First-principles data

tetragonal niobium nitride (110) (I41md), 5.1 Å thin film by DFT-r2SCAN → E_vac − E_VBM 2.96 eV